Q: What does G0W0@HSE06 give for huebnerite WMnO₄ (start: HSE06)?
A: The bandgap from single-shot GW on top of HSE06 is 3.98 eV, the smallest same-spin direct gap from G0W0 on top of HSE06 is 4.09 eV, the exchange splitting of the conduction band minimum from G0W0 on top of HSE06 is 0.00 eV and the exchange splitting of the valence band maximum from G0W0 on top of HSE06 is 0.00 eV.